DFT results

r²SCAN gives the (0001) Fe3 Ge1 Zr2 surface (P63/mmc) an oxygen adsorption energy calculated with the r²SCAN functional of -2.274 eV.

r²SCAN predicts that Fe31 Pd32 Ti1 (I4/mmm) has a volume per atom of 14 Å^3/atom.

HSE gives Cu2 In2 Mg1 S5 (I-42d) a computed smallest direct gap of 1.58 eV and a computed Eg (with SOC) of 1.57 eV.

r2SCAN+rVV10 predicts that the (210) surface of antiperovskite Sc3AlC (Pm-3m) has a work function φ of 3.3 eV.

r²SCAN gives Hg4 Se1 Te3 (P-43m) a formation enthalpy of -0.2 eV per atom.

r2SCAN+U predicts that Ni1 O6 Sr2 Te1 (P21/c) has a modulus of rigidity (G) of 61 GPa and a Young modulus of 159 GPa.

r2SCAN+rVV10 predicts that wurtzite-derived zinc antimony nitride has a ρ_calc of 6.37 g cm⁻³ and a crystal binding energy relative to isolated atoms of 3.45 eV per atom.

a search for other structures (r2SCAN, from learned potentials' guesses) gives Co2 Si3 Th3 (Cmcm) an energy above this phase of the most stable alternative polymorph from a structure search of 21 meV per atom.

QSGW with the vertex predicts that ullmannite-type BiIrS has a fundamental gap from vertex-corrected quasiparticle self-consistent GW of 1.20 eV and a lowest direct QP bandgap (QSGW incl. vertex correction) of 1.59 eV.

r²SCAN predicts that Ba3Co10O17 (R-3m) (remark: the magnetic order is undecided) has a maximum local magnetic moment of 2.72 μB, a saturation magnetization of 0.13 T, a spin polarization ratio at the Fermi energy (absolute value) of 42 % and an energetic preference for ferromagnetism over the lowest-lying alternative ordering of -49 meV per magnetic atom.

r2SCANh gives Cd1 O48 W12 Zn11 (C2) a computed band gap of 4.2 eV.

r²SCAN predicts that C1 Fe2 Si1 Sm1 (Cmcm) (remark: 4f moments left out) has a maximum local magnetic moment of 1.94 μB, a saturation magnetization of 0.00 T, a spin polarization ratio at the Fermi energy (absolute value) of 0.00 % and an energetic preference for ferromagnetism over the lowest-lying alternative ordering of -135 meV per magnetic atom.

r²SCAN gives Ag1 Mg2 Sr1 (Cmcm) a ρ_calc of 3.74 g cm⁻³, a formation energy with respect to competing phases of -4 meV per atom, a crystal binding energy relative to isolated atoms of 2.22 eV per atom and a Fermi-level density of states of 0.52 per eV per atom.

GGA-PBEsol gives Y3Ge5 (Fdd2) a bulk modulus B0 of 83 GPa.

HSE gives Ba6 Mn5 O16 (Cmce) a computed smallest direct gap of 3.72 eV and a computed Eg (with SOC) of 3.71 eV.

r2SCAN+U gives Ba1 O8 V2 Zn2 (P-3) a net spin moment of 0.0 μB per atom.